monoclinic CdZn<sub>3</sub>Hg<sub>2</sub>S<sub>5</sub>Se (Cm), +3.6% isotropic strain within the (001) plane by Stillinger-Weber (force field) → lowest zone-center optical phonon frequency (negative if imaginary) 50.35 cm⁻¹
hexagonal Mn<sub>3</sub>N (P-6m2) by PBEsol → lowest zone-center optical phonon frequency (negative if imaginary) 195.3 cm⁻¹